{"formula": "tetragonal CdZn2S3", "sg": "No. 119", "case": "-1.5% biaxial strain in the (001) plane", "xc": "r2SCAN", "volume [Å³/atom]": 21}
{"formula": "tetragonal ordered Mg0.5Cd0.5Te", "sg": "No. 115", "case": "-1.2% biaxial strain in the (001) plane", "xc": "PBEsol", "volume [Å³/atom]": 34}
{"formula": "triclinic Sb3AsNb4O16", "sg": "No. 1", "xc": "HSE06", "volume [Å³/atom]": 14}
{"formula": "rhombohedral Tl6MoO12", "sg": "No. 148", "xc": "revPBE0", "volume [Å³/atom]": 14}
{"formula": "hexagonal Li2Ba2SbBi", "sg": "No. 187", "xc": "rVV10", "volume [Å³/atom]": 33}
{"formula": "Zn2SeTe", "sg": "P-4m2", "case": "+1.5% uniaxial strain along [001]", "xc": "Stillinger-Weber (force field)", "volume [Å³/atom]": 26}
{"formula": "tetragonal Sn2CSi5", "sg": "No. 111", "xc": "HISS", "volume [Å³/atom]": 20}
{"formula": "orthorhombic Na2GeBr2Cl2", "sg": "No. 65", "xc": "TM", "volume [Å³/atom]": 26}